When orthorhombic C3H7NO7Zn (P2_12_12_1, orthorhombic) is calculated with r2SCAN+rVV10, the hole effective mass along b is 2.3 m_0, the mh* along a is 4.4 m_0 and the m*h,∥c is 7.4 m_0.
We ran r2SCAN+rVV10 on Sr2InAlTe5 (Cmc21) and found that its m*h,∥c is 0.52 m_0, its mh* along a is 1.8 m_0 and its hole effective mass along b is 3.2 m_0.
When trigonal LiCoSe2 (P-3m1, trigonal) is calculated with DFT (r2SCAN), the in-plane (ab) hole effective mass is 0.83 m_0 and the m*h,∥c is 0.59 m_0.
When monoclinic Cs2PbThS4 (P2/m, monoclinic) is calculated with r2SCAN+rVV10, the hole effective mass at 8 degrees from the crystallographic a direction is 0.37 m_0, the hole effective mass along b is 0.98 m_0 and the effective hole mass along a direction tilted 8° from the normal to the a–b plane is 1.9 m_0.
When VAs3O9 (Cc) is calculated with r2SCAN+U, the hole effective mass mh* at 18° from [001] is 22 m_0, the hole effective mass at 18° from the a* axis is 30 m_0 and the hole effective mass along b is 45 m_0.
We ran r2SCAN+rVV10 on hexagonal Ba2Mn2Sb2O (P6_3/mmc, hexagonal) and found that its in-plane (ab) hole effective mass is 0.65 m_0 and its m*h,∥c is 5.3 m_0.
When monoclinic CdHf(PO4)2 (C2/m, monoclinic) is calculated with DFT (r2SCAN), the hole effective mass along b is 1.5 m_0, the hole effective mass at 11° from the a* axis is 4.7 m_0 and the hole effective mass mh* at 11° from [001] is 7.3 m_0.
When monoclinic In2UCl4F2 (C2/m, monoclinic) is calculated with r2SCAN+rVV10, the hole effective mass mh* at 28° from [001] is 23 m_0 and the hole effective mass along b is 25 m_0.